Compound, Space group, Case, Functional, Remark, Result
the aqueous cleavage of the Ge-O bond of GeF3-OSi(OH)3 (a cluster model of a silicate of Ge) by H3PO4, -, "3 further explicit waters, etchant at 1 mol/L, associative path", PBE0-D3(BJ)/SMD//B3LYP-D4, this method missed its lab check, "Gibbs free energy of the fourth intermediate (adduct) relative to the separated reactants at 25 °C -27.3 kJ/mol; ΔG for forming the fifth intermediate, an adduct, from the separate reactants at 25 °C -26.6 kJ/mol; Gibbs energy of the sixth activated complex (Ge-O cleavage) minus the summed Gibbs energies of the isolated reactants at 25 °C -0.4 kJ/mol; ΔG of the product complex vs. separated reactants (25 °C) -18.2 kJ/mol"
trinickel silicide, "Pm-3m, cubic", migration of the Ta interstitial, RPBE on r2SCAN geometries, "not checked against measurements; a lower, disordered structure isn't counted", Em (3D) 1.87 eV; highest saddle-point energy along the Ta diffusion path relative to bulk Ta 5.31 eV
rhombohedral perovskite lanthanum aluminum oxide, -, "Hf_Al–H_i complex, charge 0, C1 symmetry, local vibrational mode: the 2nd highest of 3 found about its light atoms", HSE06 at r2SCAN's lattice, -, harmonic vibrational wavenumber 1450 cm-1
CdTe (space group F-43m) doped with 2.3×10²⁰ cm⁻³ Al occupying 1.56% of the Cd sublattice, -, "neutral dopant repeated periodically, cell clamped at the dopant-free r2SCAN+rVV10 lattice, SO coupling ignored", r2SCAN, the same calculation in HSE06 missed its lab check, computed change in Eg on adding as many electrons to the undoped host in jellium -0.005 eV; blue shift of the absorption edge of the undoped host at the same electron concentration in jellium 0.846 eV; optical mass of the pristine host at the same free-electron density with compensating jellium 0.275 m₀; Drude plasma frequency of the pristine host with the same electron concentration and a uniform compensating background 1.06 eV
"two-step (AB) thermal ALD of Pt on single-crystal Pt(111), A = PtF6, B = NH3", -, "doses: 10 Pa for 2 s then 100 Pa for 10 s, with 5 s purges", a mean-field microkinetic model on r2SCAN+rVV10//rev-vdW-DF2 (worse than guessing on published processes), "this model missed its lab check; saturation is unsure, as dense layers rebuild the surface; no growth of Pt; that may be false, as this functional puts deposition too far uphill; not yet steady", net Pt deposition per ALD cycle at 100 °C 0.013 atoms/nm²
gaseous InMe(Me-amd), -, "name: (N,N'-dimethylacetamidinato)(methyl)indium", CCSD(T)//ωB97X-D3(BJ), not checked against measurements, vertical ionization energy 6.47 eV; adiabatic ionisation potential (AIP) 5.42 eV; vertical EA 0.72 eV; adiabatic electron affinity (AEA) 1.26 eV; E(neutral) − E(anion) at the anion's equilibrium geometry 1.62 eV
amorphous WO3, -, "reaction W-O + H2 → W-H + H-O of one molecule with one W-O bond, at one 1.83 Å bond picked as typical, with the attacked W bonded to 6 O, and the leaving O to 2 W at an angle of 112° to the bond", PBE0-D3(BJ) on r2SCAN+rVV10 geometries, "the same calculation in r2SCAN+rVV10 missed its lab check on reaction energies; a learned potential made the glass; its cells are open ones, with large voids; the search is unsure in glasses with a metal; reducing the cations instead may be far more favourable; the attacked bond doesn't fully break", "energy of reaction from the separated gas molecule and glass, negative when energetically favored 0.67 eV"
a single Mg adatom at an A step (with a square microfacet) of Zn(0001), -, -, r2SCAN+rVV10, this method missed its lab check on barriers, "step-edge diffusion barrier (hopping along the step's foot) 0.102 eV; energy barrier for an adatom at the upper step edge to hop down to the lower terrace 0.037 eV; activation energy for step descent via the exchange mechanism, starting at the upper edge 0.021 eV"
Si–Si bond cleavage in the silicon cluster model SiH2(OH)-SiH3 by OH⁻ in the presence of N(CH3)4⁺ in aqueous solution, -, "explicit solvation by 3 extra waters, 1 molar etchant in preassociated form, associative channel", r2SCAN-D4/SMD//B3LYP-D4, this method missed its lab check, ΔG of the product complex vs. separated reactants (25 °C) -111.6 kJ/mol
"mono-F-terminated Ge(110), one F per top-layer Ge", -, "etch step (*Ge)GeF3 + Br(g) → *Ge• + GeBrF3(g) (Br• breaking the last Ge-Ge back bond; once the site has reacted with 2 F2), 1.36 nm² supercell", r2SCAN+rVV10, without the halogen atom's spin-orbit coupling, "zero-point correction to the apparent activation barrier, measured from the separated reactants -0.01 eV; ZPE correction to the adsorption energy before reaction 0 eV"
the reaction AlH(CH3)2* → Al(CH3)2* + H* on Al/Ni-terminated NiAl(110) precovered with 2.4 dmap per nm², -, "1.64 nm² cell, dmap: 1-dimethylamino-2-propoxide", rev-vdW-DF2, "this method missed its lab check on clean surfaces' barriers; the layer rearranges into a higher form than its reference, and a lower one may exist; an adsorbed state may be short-lived; the layer has a lower arrangement that the search missed; only an estimate, as no saddle converged; the top lies below the separated reactants or products", energy barrier for the surface reaction from the adsorbed initial state -0.08 eV
amorphous 2:1:2 indium-gallium-zinc oxide, -, "O atom (bonded to 1 In and 3 Zn; 3.81 Å from the defect) at interstitial H (charge +1; as a hydroxyl; nearest metals In at 2.6 Å, Zn at 2.7 Å, In at 2.7 Å, Ga at 2.7 Å and In at 3.0 Å)", HSE06 on r2SCAN geometries, such values missed their lab check; a learned potential made the glass, C_Q(¹⁷O) -1.87 MHz